With PBEsol, we obtain for ordered CoSi1.5Ge0.5 (No. 224) a volume of 12.9 Å³/atom.
Calculations on a thin (100)-oriented layer of WB (tungsten monoboride) (roughly 10 Å in thickness, outermost W sites occupied by V) with r2SCAN yield a density of states within about 0.2 eV of the Fermi level of 0.410 states/eV per atom, a spin polarisation near the Fermi level of 4.81 % and a largest spin moment on one atom of 1.248 μB.
Calculations on Sc4GaC2Bi (P-6m2) with PET-OMat-S (machine-learned potential) (remark: without LO-TO splitting) yield a top optical phonon of 518 cm-1.
Calculations on Ag21AlSn2 (Immm) with MACE-MPA-0 (machine-learned potential) yield a bulk modulus of 75 GPa.
With SCAN+rVV10, we obtain for the neutral bismuth self-interstitial (Bi_i) in Ca2BiAs (No. 123) (32-atom supercell) a density of states within about 0.4 eV of the Fermi level of 0.447 states/eV per atom.
With optB88-vdW, we obtain for bismuth on the calcium site (Bi_Ca) in ordered Sr0.5Ca0.5NbO3 (No. 121) (site fraction 1/4) (remark: doubtful: it includes the strain energy of another functional's geometry) a substitution energy of 5.95 eV.
Calculations on a neutral P interstitial in RaIn2P2 (P63/mmc) (30-atom cell, from the pure elements) with HSE06 (remark: doubtful: it includes the strain energy of another functional's geometry) yield a defect formation energy of 3.45 eV.
With r2SCAN, we obtain for neutral interstitial boron (B_i) in Zr3N2 (No. 167) (30-atom cell, N-rich growth conditions) a defect formation energy of -0.62 eV.
With PBEsol, we obtain for a neutral As-on-Zr antisite (15-fold site) in HfZr2Pd4As4 (P1) (33-atom cell) a density of states within about 0.4 eV of the Fermi level of 0.289 states/eV per atom.
Calculations on the (101) surface of BaRuP (P4/nmm) (7.4 Å film) with r2SCAN+SOC yield a work function of 3.10 eV.
With MS-B86bl, we obtain for tantalum on the titanium site (Ta_Ti) in β-aluminum titanate (No. 63) (site fraction 1/6) (remark: doubtful: it includes the strain energy of another functional's geometry) a substitution energy of 2.10 eV.
With CAM-B3LYP, we obtain for phosphorus on the sulfur site (P_S) in Cs2NbSBr5 (No. 107) (site fraction 1/4) a calculated gap between filled and empty levels of 3.939 eV, a net spin moment of the cell of 1 μB and a largest spin moment on one atom of 0.357 μB.
With WC, we obtain for a (0001)-oriented surface of Fe2Co2Ge (No. 166) (thickness t = 8.2 Å) a net moment of 1.58 μB/atom.
With PBEsol, we obtain for a neutral titanium-on-aluminum antisite defect (Ti_Al) in Ti3Nb2Al2C3 (No. 166) (40-atom supercell) a density of states within about 0.4 eV of the Fermi level of 0.430 states/eV per atom.
With r2SCAN, we obtain for La substituting for K in K2HfTaO6 (Fm-3m) (1 in 8) a lattice constant a of 8.125 Å, a mean distance from the doped site to its 12 nearest neighbours of 2.746 Å and a change in volume per atom of -0.604 %.
With HISS, we obtain for bismuth on the niobium site (Bi_Nb) in Ba2LaNbO6 (No. 12) (site fraction 1/4) a calculated widest gap near the Fermi level of 4.803 eV and a calculated gap between filled and empty levels of 4.803 eV.
With HSE06, we obtain for the (11-20) surface of BeCd3S2Te2 (R3m) (10.5 Å film) a calculated band gap of 2.14 eV.
With evGW@r2SCAN, we obtain for GaAlInN3 (No. 9) a median energy of the optical transitions of 8.679 eV.
With HSE06, we obtain for a neutral gallium-on-tin antisite defect (Ga_Sn) (site 1 of 2) in Mg4GaSn3 (No. 123) (relative to the pure elements, supercell of 32 atoms) (remark: doubtful: it includes the strain energy of another functional's geometry) a defect formation energy of -0.10 eV.
Calculations on MgP2 (Pna21) with r2SCAN yield a lattice constant a of 9.845 Å, a lattice constant b of 5.373 Å and a lattice constant c of 5.243 Å.
With LDA, we obtain for a neutral Zn-on-Cd antisite in CdZnTe2 (P3m1) (36-atom cell) a calculated widest gap near the Fermi level of 0.588 eV and a calculated gap between filled and empty levels of 0.588 eV.
Calculations on the (101) surface of Hf4ZrCu (P4/mmm) (12.1 Å film) with r2SCAN yield a work function of 3.45 eV.
Calculations on K2HgSeTe (No. 11) with r2SCAN-L yield a hole mass (harmonic mean over directions) of 0.420 m_e.
Calculations on Hf2V2C3 (No. 12) with PBEsol yield an energy of formation of -0.80 eV/atom.
With WC, we obtain for the neutral palladium vacancy (V_Pd) in SrMgPdSi2 (No. 119) (25-atom supercell) a density of states within about 0.4 eV of the Fermi level of 0.329 states/eV per atom.
With rev-vdW-DF2, we obtain for the neutral indium vacancy (V_In) (site 2 of 2) in Pd12In3Sb (No. 123) (32-atom supercell) a density of states within about 0.4 eV of the Fermi level of 0.757 states/eV per atom.
With r2SCAN, we obtain for Ti2Ta2Co3RuAl8 (Fmm2) a density of states within about 0.4 eV of the Fermi level of 0.626 states/eV per atom and an energy of mixing from TiTaCo2Al4 and TiTaRu2Al4 in the P4mm structure of 6.316 meV/atom.
With PBEsol, we obtain for the neutral silicon vacancy (V_Si) (site 3 of 3) in TiRu6Si5 (No. 12) (36-atom supercell) a density of states within about 0.4 eV of the Fermi level of 0.245 states/eV per atom.
With PET-OMat-S (machine-learned potential), we obtain for the neutral gold vacancy (V_Au) (next to 4 Au, 6 Mn and 2 Pd) in Mn2PdAu3 (No. 65) (relative to the pure elements, supercell of 36 atoms) a defect formation energy of 1.28 eV.
With PET-OMat-S (machine-learned potential), we obtain for CaPd3Au2 (R-3m) an elastic constant C44 of 31.38 GPa, a Poisson's ratio (Hill average) of 0.364, a longitudinal speed of sound in a polycrystal of 3.614 km/s, a transverse speed of sound in a polycrystal of 1.669 km/s and an elastic Debye temperature of 214.8 K.
With HSE12, we obtain for a sheet of TiS2 a calculated widest gap near the Fermi level of 0.792 eV and a calculated gap between filled and empty levels of 0.792 eV.
With PET-OMat-S (machine-learned potential), we obtain for a (001)-oriented surface of NiCu8 (No. 139) (thickness t = 5.3 Å) a surface energy of 1.72 J/m2.